Computed values

rev-vdW-DF2//r²SCAN+rVV10 gives the reaction O-BiCl2* + Sb(SiMe3)3 → O-BiCl(Sb(SiMe3)2)* + SiMe3Cl (ligand swap with a co-reactant; following O-H* + BiCl3 → O-BiCl2* + HCl; the grafted Bi is bonded to one O of the surface) on α-cristobalite SiO2(101) with 4.9 single silanols per nm² (1.63 nm² cell) (remark: not checked against measurements) an energy barrier measured from the adsorbed state of 0.88 eV, a transition state energy with respect to the isolated reactants of -0.16 eV, a ΔE‡_rev (adsorbed products) of 0.93 eV and an effective energy barrier including the desorption step (largest climb from any state to any later state) of 0.88 eV.
transition-state theory with Eckart tunneling on ωB97M-V//ωB97X-D3(BJ) predicts that the gas-phase protolysis Ru(EtCp)(dmpd) + HI → Ru(dmpd)I + EtCpH (EtCpH: 1-ethylcyclopentadiene, dmpd: 2,4-dimethylpentadienyl) (remark: this method missed its lab check on rates; a structure keeps a stray imaginary mode; a lower saddle may exist) has a log₁₀ of the rate coefficient in cm³ molecule⁻¹ s⁻¹ at 100 °C in the high-pressure limit of -36.7, a log₁₀ of the rate coefficient in cm³ molecule⁻¹ s⁻¹ at 200 °C in the high-pressure limit of -31.7, a log₁₀ of the rate coefficient in cm³ molecule⁻¹ s⁻¹ at 300 °C in the high-pressure limit of -28.5 and a log₁₀ of the rate coefficient in cm³ molecule⁻¹ s⁻¹ at 400 °C in the high-pressure limit of -26.2.